[r2SCAN] AuCu4Zn4 (I4/mmm), In substituting for Zn, 1 in 12: density of states within about 0.4 eV of the Fermi energy = 0.263 states/eV per atom
[optB88-vdW] hexagonal Ni3InSn2 (P6/mmm), V_Sn (q = 0), 36-atom cell: density of states within about 0.4 eV of the Fermi energy = 0.473 states/eV per atom
[r2SCAN] monoclinic Ta2Nb2N5 (Cm): density of states within about 0.4 eV of the Fermi energy = 0.199 states/eV per atom, E_mix (ref. Ta4N5 and Nb4N5, both I4/m) = -12.29 meV per atom
[r2SCAN] tetragonal HfPd12In3 (P4/mmm), Ag_Pd (site 2 of 5), 1 in 24: density of states within about 0.4 eV of the Fermi energy = 0.525 states/eV per atom
[LDA] FeB-type zirconium monogermanide, Al_Ge, 1 in 16: density of states within about 0.4 eV of the Fermi energy = 0.348 states/eV per atom
[r2SCAN] cubic V6RhCo (Pm-3), Ir_Co, 1 in 4: density of states within about 0.4 eV of the Fermi energy = 0.897 states/eV per atom
[r2SCAN] orthorhombic Sr2Ca2FePtO8 (Amm2): density of states within about 0.4 eV of the Fermi energy = 0.255 states/eV per atom, degree of spin polarisation around EF = 5.16 %, maximum spin magnetic moment on a single atom = 3.348 Bohr magnetons
[r2SCAN] SmMn6Ge6 (P6/mmm): density of states within about 0.4 eV of the Fermi energy = 0.606 states/eV per atom, degree of spin polarisation around EF = 9.95 %, maximum spin magnetic moment on a single atom = 4.922 Bohr magnetons
[HSE06] hexagonal Ti2Sn (P63/mmc), Al_Sn, 1 in 12 (remark: doubtful: the average over energy may be far from the value at the Fermi level itself, and can even change the other way): density of states within about 0.4 eV of the Fermi energy = 0.441 states/eV per atom
[WC] trigonal NbTi2Si2C5 (P3m1): density of states within about 0.4 eV of the Fermi energy = 0.315 states/eV per atom
[PBEsol] FeRhCo2N (P2/m), P substituting for N, 1 in 6: density of states within about 0.4 eV of the Fermi energy = 1.054 states/eV per atom, degree of spin polarisation around EF = -28.70 %, total magnetic moment per cell = 34.67 Bohr magnetons, maximum spin magnetic moment on a single atom = 2.497 Bohr magnetons
[HSE12s] rhombohedral Sc4Ir2Au (R-3m): density of states within about 0.4 eV of the Fermi energy = 0.463 states/eV per atom
[PBEsol] rhombohedral Hf3FeCo8 (R3m), V_Hf (q = 0) (next to 12 Co, 1 Fe and 3 Hf), 36-atom cell: density of states within about 0.4 eV of the Fermi energy = 1.257 states/eV per atom, degree of spin polarisation around EF = -44.84 %, total magnetic moment per cell = 31.43 Bohr magnetons, maximum spin magnetic moment on a single atom = 2.914 Bohr magnetons
[SOGGA] monoclinic Sr2Cu2Zn (C2/m): density of states within about 0.4 eV of the Fermi energy = 0.541 states/eV per atom
[PBEsol] Nb11Mo (C2/m), neutral Nb vacancy (site 5 of 5), 36-atom cell: density of states within about 0.4 eV of the Fermi energy = 1.258 states/eV per atom
[r2SCAN+rVV10] YMn2Pd9 (P4/mmm) (remark: not the ground state): density of states within about 0.4 eV of the Fermi energy = 0.710 states/eV per atom, degree of spin polarisation around EF = -12.73 %, maximum spin magnetic moment on a single atom = 4.265 Bohr magnetons
[PBEsol] tetragonal FeCo3 (I4/mmm), O_i (q = 0), 32-atom cell: density of states within about 0.4 eV of the Fermi energy = 1.186 states/eV per atom, degree of spin polarisation around EF = -26.91 %, maximum spin magnetic moment on a single atom = 2.608 Bohr magnetons
[r2SCAN] trigonal ordered Ba0.5Ca0.5ZnSn (P-3m1), Sn_Zn (q = 0), 24-atom cell: density of states within about 0.4 eV of the Fermi energy = 0.225 states/eV per atom
[PBEsol] tetragonal Ir3Pt (P4/mmm), Fe_Pt, 1 in 8: density of states within about 0.4 eV of the Fermi energy = 1.019 states/eV per atom, degree of spin polarisation around EF = 1.46 %, total magnetic moment per cell = 2.999 Bohr magnetons, maximum spin magnetic moment on a single atom = 2.831 Bohr magnetons
[optB86b-vdW] rhombohedral Ti4Pt3 (R-3): density of states within about 0.4 eV of the Fermi energy = 1.058 states/eV per atom
[PBEsol] Ni3AgAl4 (P4/mmm), neutral Ni vacancy (site 2 of 2), 32-atom cell: density of states within about 0.4 eV of the Fermi energy = 0.343 states/eV per atom
[LDA] tetragonal Rh2NiGa3 (P4/mmm): density of states within about 0.4 eV of the Fermi energy = 0.464 states/eV per atom
[PBEsol] trigonal ordered Ta0.75Nb0.25W2 (P3m1), Mn_Ta (next to 3 Nb and 5 W), 1 in 12: density of states within about 0.4 eV of the Fermi energy = 0.473 states/eV per atom
[r2SCAN+SOC] A15 Ta3Au (Pm-3n): density of states within about 0.4 eV of the Fermi energy = 1.028 states/eV per atom